Calculated properties

## trigonal Ca6SbP5 [P31m]
GAM results
volume: 25.9 Å^3/atom

## tetragonal Ta2Ir2Zn [P4/mbm]
LDA results
remark: doubtful: it includes the strain energy of another functional's geometry
enthalpy of formation: -0.31 eV atom⁻¹

## cubic PtZn7 [Fm-3m]
PBEsol results
volume: 13.9 Å^3/atom

## cubic NaAc2OsSe6 [Fm-3m]
PBEsol results
density of electronic states g(E) within roughly 0.2 eV on either side of the Fermi level: 0.940 states/eV per atom

## cubic CaTiPb2O6 [F-43m]
LDA results
remark: doubtful: it includes the strain energy of another functional's geometry
enthalpy of formation: -2.20 eV atom⁻¹

## Fe4CoIn2 [R-3m]
PBEsol results
net magnetic moment μ: 1.44 μ_B/atom

## monoclinic FePSe4 [C2/m]
BEEF-vdW results
density of electronic states g(E) within roughly 0.2 eV on either side of the Fermi level: 0.325 states/eV per atom
spin polarisation near the Fermi level: -66.50 %
largest local spin magnetic moment μ_spin: 1.052 Bohr magnetons

## cubic LiNbRhAl [F-43m]
RPA@r²SCAN results
enthalpy of formation: -0.57 eV atom⁻¹

## monoclinic Sr2PbH8 [C2/m]
GW (G₀W₀@r²SCAN) results
calculated min. direct gap: 3.083 eV

## monoclinic HfVS4 [C2/m], at the lattice parameters of HfSnS4
rev-vdW-DF2 results
density of electronic states g(E) within roughly 0.2 eV on either side of the Fermi level: 0.736 states/eV per atom
spin polarisation near the Fermi level: 91.85 %
largest local spin magnetic moment μ_spin: 1.170 Bohr magnetons

## monoclinic C16H6F4N2O2 [P21/c], pressurized to 6 GPa
HSE06+D3(BJ) results
remark: doubtful: the cell isn't fully relaxed
calculated min. direct gap: 1.676 eV
directional harmonic mean hole mass ⟨1/mh*⟩⁻¹: 2.729 m0

## orthorhombic VRuCoNi [Pmmm]
mBEEF results
remark: doubtful
density of electronic states g(E) within roughly 0.2 eV on either side of the Fermi level: 0.567 states/eV per atom
avg. Fermi velocity vF: 3.984 10⁵ m/s
spin polarisation near the Fermi level: -15.75 %
largest local spin magnetic moment μ_spin: 1.520 Bohr magnetons

## orthorhombic LaScO2Se [Cmcm], +3.6% strain applied along the [100] axis
HSEsol results
calculated bandgap: 2.90 eV

## IrCu4Ag [P3m1], +1% uniaxial strain along [11-20]
HISS results
remark: doubtful: the average over energy may be far from the value at the Fermi level itself, and can even change the other way
density of electronic states g(E) within roughly 0.2 eV on either side of the Fermi level: 0.359 states/eV per atom

## V5CdC2 [Immm]
PBEsol results
enthalpy of formation: -0.27 eV atom⁻¹

## tetragonal ScV2Si4 [I4/mmm], pressurized to 8 GPa
r2SCAN results
density of electronic states g(E) within roughly 0.2 eV on either side of the Fermi level: 0.587 states/eV per atom